DFT results

Within DD-PBE0 on HSE06 geometries, the Ni(La) defect in hexagonal lanthana (charge -1, spin 1, about C3v symmetry, nucleus: La with 7 O at 2.33 to 2.80 Å, 3.32 Å from the atom with the most spin, mean of 3 alike) (remark: hardly checked against measurements for such a metal; the isotropic part lacks core polarization) is found to have a ¹³⁹La isotropic hyperfine coupling constant of -1.18 MHz and an axial component T of the ¹³⁹La A-tensor (A∥ = a_iso + 2T) of 0.21 MHz. Within PBEsol on HSE06 geometries, a La(Al)-La(Al) pair in α-aluminum oxide (charge +1, spin 1/2, about C1 symmetry, nucleus: La with 10 O at 2.11 to 3.05 Å, part of the defect, 2.64 Å from the atom with the most spin) (remark: the isotropic part lacks core polarization) is found to have a ¹³⁹La isotropic hyperfine coupling constant of -17.9 MHz and an axial component T of the ¹³⁹La A-tensor (A∥ = a_iso + 2T) of 10.6 MHz. A Hᵢ-La(Hf) pair in HfZrO₄ (HZO) [Pc, #7] (polar orthorhombic phase, Hf and Zr in alternate (001) planes, charge -1, spin 1/2, about C1 symmetry, nucleus: La with 8 O at 2.23 to 2.96 Å and 1 H at 2.46 Å, part of the defect, 3.43 Å from the atom with the most spin) was studied in PBEsol on HSE06 geometries (remark: hardly checked against measurements for such a metal; this charge is never the stable one; the isotropic part lacks core polarization), where its ¹³⁹La isotropic hyperfine coupling constant equals -3.28 MHz and its axial component T of the ¹³⁹La A-tensor (A∥ = a_iso + 2T) equals 5.44 MHz. Within PBEsol on HSE06 geometries, a Mg(Hf)-La(Hf) pair in HfO₂ (hafnia) [Pca2₁, #29] (charge 0, spin 1/2, about C1 symmetry, nucleus: La with 8 O at 2.19 to 2.99 Å, part of the defect, 4.04 Å from the atom with the most spin) (remark: the electron may be partly the host's own; the isotropic part lacks core polarization) is found to have a ¹³⁹La isotropic hyperfine coupling constant of -1.81 MHz and an axial component T of the ¹³⁹La A-tensor (A∥ = a_iso + 2T) of 2.62 MHz. Within PBEsol on HSE06 geometries, a La(Zr)-La(Zr) pair in monoclinic zirconium dioxide (charge -1, spin 1/2, about C1 symmetry, nucleus: La with 7 O at 2.21 to 2.54 Å, part of the defect, 2.54 Å from the atom with the most spin) (remark: this charge is never the stable one; the isotropic part lacks core polarization) is found to have a ¹³⁹La isotropic hyperfine coupling constant of 15.4 MHz and an axial component T of the ¹³⁹La A-tensor (A∥ = a_iso + 2T) of 17.1 MHz. Within r2SCAN on HSE06 geometries, a P(Si)-La(Hf) pair in zircon-type hafnium silicate (charge -1, spin 1/2, about C1 symmetry, nucleus: La with 8 O at 2.31 to 2.49 Å, part of the defect, 3.84 Å from the atom with the most spin) (remark: this charge is never the stable one; the isotropic part lacks core polarization) is found to have a ¹³⁹La isotropic hyperfine coupling constant of 3.46 MHz and an axial component T of the ¹³⁹La A-tensor (A∥ = a_iso + 2T) of 0.39 MHz.